First-principles data

At the HSE06 level, LiZrRuAs in F-43m shows a computed band gap of 1.5 eV.
At the GW (G0W0@r2SCAN) level, C₂BiO₃ in C2/m (ε_biax = -2.4% in the (100) plane, all other strains zero) shows a computed band gap of 3.9 eV.
At the HSE06 level, PtK₂H₄ in I4/mmm shows a computed band gap of 3.7 eV.
At the optB88-vdW level, SnBePbMgTe₄ in P2/m shows a computed band gap of 0.0 eV.
According to HISS+SOC, AuK₃CsCl₃ in Pm3̄m (ε_biax = +3% in the (111) plane) has a computed band gap of 4.3 eV.
At the HSE06 level, HfNb2 in Cmmm shows a computed band gap of 0.0 eV.
At the DD-r2SCANH level, SnCd₂O₄ in Pbam (ε_biax = -2.4% in the (100) plane) shows a computed band gap of 3.0 eV.
Measurements on Sc2S3 (Fddd) find a band gap of 2.8 eV. According to GW (G0W0@HSE06), Sc₂S₃ in C2/c has a computed band gap of 2.6 eV.
In the lab, unstrained Ga2O3 (C2/m) shows a band gap of 4.9 eV (direct). According to optB88-vdW, Ga2O3 in R3m (-1% biaxial strain in the (0001) plane) has a computed band gap of 1.7 eV.
At the HISS+SOC level, NbTa₃Hf₂C₆ in P3̄m1 shows a computed band gap of 0.0 eV.
At the HSE06 level, CsTlIn2Cl4 in P2/m shows a computed band gap of 3.1 eV.
According to LMBJ, MgCaSe₂ in R3̄m (constrained to the CaMgS₂ lattice) has a computed band gap of 2.8 eV.
According to HSE06, Sr₅BaO₆ in P6̄2m has a computed band gap of 4.3 eV.
At the HSE06 level, SiGe9 in I-4m2 (-0.8% uniaxial strain along [110]) shows a computed band gap of 0.9 eV.
According to HSE06, CdB₂O₄ in Cccm has a computed band gap of 4.9 eV.
At the mTASK level, In₄HgAs₄S in R3m shows a computed band gap of 0.5 eV.